formula, method, shortest bond from adsorbate Ti to surface Ti [Å], shortest bond from adsorbate Ti to surface Al [Å], shortest bond from adsorbate Br to surface Al [Å], Ti-Br bond length within the adsorbate [Å]
TiBr adsorbed on Al-terminated γ-TiAl(110), rev-vdW-DF2, 2.50, 2.76, 2.75, 2.50